DFT-PBEsol gives H diffusion in fcc Ir (bulk) (remark: the same calculation in r2SCAN missed its lab check) an E_mig (interstitial H) of 0.43 eV. DFT (r2SCAN) gives H diffusion in bulk hcp Ti (remark: this method missed its lab check) an E_mig (interstitial H) of 0.55 eV. DFT-PBEsol gives H diffusion along the coincidence-site-lattice interface between Mo(110) and Ti-terminated TiN(111) (periodic interface cell with 14:13 surface cells, 0.8° between the lattices, TiN strain 0.2% × -2.7%) (remark: the same calculation in r2SCAN missed its lab check; an idealized interface) an Em(H_i) along [-111] of 0.66 eV and an Em(H_i) along [1-12] of 0.66 eV. DFT (r2SCAN) gives diffusive transport of hydrogen along the Σ3[1-10](112) symmetric tilt GB in molybdenum (bcc) (remark: this method missed its lab check) an Em(H_i) along [1-10] of 0.46 eV and an Em(H_i) along [11-1] of 0.51 eV.